Computed values

adsorbate-free Rh(111), surface Rh atom (bonded to H and 9 Rh; level with the adsorbate-free surface's top heavy atom; one of 2 alike) beside reacted SiH2 (split into SiH (on Rh) and H (on Rh)), adsorbate coverage of 1.01 per nm²
functional: PBEsol ΔSCF on r2SCAN+rVV10 geometries
remark: its lab check passed, but had no case like this; other products may be lower
Rh 3d5/2 core-level binding energy (CLBE, Fermi-level reference, aligned to one measured peak): 306.79 eV
Rh 3d5/2 core-level shift with respect to the substrate line: -0.42 eV